Calculated properties

## the reaction 1/2 [RhCl(CO)2]2(g) + 1/2 H2O(g) → Rh(s) + 1/2 CO2(g) + 3/2 CO(g) + HCl(g)
ωB97M-V with measured sublimation enthalpies results
remark: this method missed its lab check
reaction enthalpy at 298 K: 0.36 eV

## 3C-SiC, P_Si-V_Si complex, 3C polytype, charge -1, spin 1, about Cs symmetry, nucleus: C with 3 Si at 1.82 to 1.83 Å, with the most spin, mean of 2 alike
HSE06 results
principal ¹³C hyperfine value (smallest in size): 42.8 MHz
principal ¹³C hyperfine value (middle in size): 43.5 MHz
principal ¹³C hyperfine value (largest in size): 115 MHz
core-polarization part of the isotropic ¹³C hyperfine coupling: -27.1 MHz

## Ti(N(CH3)2)2Cl2 adsorbed on Al-terminated Al3Ti(110) precovered with 2.9 CH3CH(CH2)CH3 per nm², supercell area of 1.4 nm²
r²SCAN+rVV10//rev-vdW-DF2 results
remark: the same calculation in rev-vdW-DF2 missed its lab check on clean surfaces; the layer rearranges into a higher form than its reference, and a lower one may exist; the search may have missed a lower arrangement of the layer
adsorption energy (negative if bound): -1.34 eV
change in adsorption energy from the clean surface (positive if weaker): 0.96 eV

## near-interface N vacancy in Si₃N₄/GaN(11̄00), a-Si₃N₄ side, 4.1 Å from interface 2, site with 3 Si nearest neighbors
HSE06 results
remark: one site in one model; one charge is only metastable; this method missed its lab check; includes rebonding
vertical level above valence band of GaN (charge -1 to 0): 1.73 eV
relaxation energy after the vertical transition (charge -1 to 0): 2.02 eV
mass-weighted displacement ΔQ between the charge states (0/-1): 5.0 amu^½ Å

## CoSi₂ [Fm3̄m], (111) cleavage through a layer of substitutional Sn on Si sites, fluorite-type, areal density 2.05 nm⁻² of Sn (1 in 4 primitive cells of the plane), charge-neutral, split between layers 1.53 Å apart, Si termination on both halves, Sn incorporated in the uncleaved crystal
r²SCAN results
Bader charge of Sn: 0.61 e
shortest Sn-Co distance: 2.416 Å
expansion normal to the sheet: 0.10 Å

## reaction Ni(CH2CHCH2)(Cp)* → Ni(cyclo[CCHCHCHCH])(CH2CHCH2)* + H* on Ni/Si-terminated NiSi(111) precovered with 2.6 Si per nm², supercell area of 1.16 nm²
rev-vdW-DF2 results
remark: this method missed its lab check on clean surfaces' barriers
activation barrier from the adsorbed reactant: 1.39 eV
energy of the transition state relative to the gas-phase reactant: -0.47 eV

## NbSi₂ [P6₂22], O at a vacancy trap on the Nb sublattice, O in 3-fold Si coordination
r²SCAN results
vibrational energy ħω of O in the fixed host (lowest of three modes): 44 meV
vibrational energy ħω of O in the fixed host (middle of three modes): 54 meV
vibrational energy ħω of O in the fixed host (highest of three modes): 65 meV

## intermediate II of the aqueous-phase, H₃PO₄-assisted hydrolysis of Ge–Si in GeH(SiH₃)(OH)–SiH₃ (SiGe cluster), 3 further explicit waters, etchant at 1 mol/L, direct path with no adduct; at this point: with the bond broken and a new group on the center
ωB97M-V/SMD//B3LYP-D4 results
intrinsic atomic orbital charge on the central Ge: 0.98 e
intrinsic atomic orbital charge on the leaving Si: -0.22 e

## zircon-type HfSiO₄, P_Si-Y_Hf complex, charge 0, atom: P with 4 O at 1.53 to 1.55 Å, part of the defect
r²SCAN results
Bader charge of P (ground state): 3.75 e

## a shorted capacitor of wurtzite Al0.67Sc0.33N (0001) between Mo(110) electrodes, 8 cation planes thick, ordered alloy with zigzag chains of the rarer cation, bcc Mo strained to fit the film, abrupt single-domain model, with Sc in place of all the outermost cations at its top interface, polarized toward the top interface
r²SCAN+rVV10 results
remark: the same calculation in HSE06 missed its lab check
electron barrier (interface that the polarization points away from): 1.01 eV
electron barrier (interface that the polarization points toward): 2.29 eV
hole barrier (interface that the polarization points away from): 2.38 eV
hole barrier (interface that the polarization points toward): 1.10 eV

## monoclinic HfO2 [P21/c], F on O's site next to Zr on Hf's site, charge -1, on the O site with 3 Hf at 2.04 to 2.14 Å
r²SCAN results
remark: such values missed their lab check
initial-state O 1s binding-energy shift from the perfect crystal (one atom 2.0 Å from the defect's centre): -0.01 eV
initial-state O 1s binding-energy shift from the perfect crystal (one atom 2.2 Å from the defect's centre): -0.38 eV
initial-state O 1s binding-energy shift from the perfect crystal (mean over 2 atoms 2.4 Å from the defect's centre): -0.29 eV
initial-state O 1s binding-energy shift from the perfect crystal (mean over 2 atoms 3.1 Å from the defect's centre): -0.12 eV
initial-state O 1s binding-energy shift from the perfect crystal (one atom 3.2 Å from the defect's centre, the lower in value of 2 sorts there): -0.30 eV
initial-state O 1s binding-energy shift from the perfect crystal (mean over 2 atoms 3.2 Å from the defect's centre, the higher in value of 2 sorts there): -0.06 eV

## nonpolar orthorhombic Pbcn polymorph of HfO₂ at cation fractions of 6.25% Ba and 6.25% Mo, stress-free, Hf₂₈Ba₂Mo₂O₆₄ SQS supercell, one configuration
r²SCAN+rVV10 results
remark: not checked against measurements
energy relative to the polar Pca21 phase: 9.3 meV per formula unit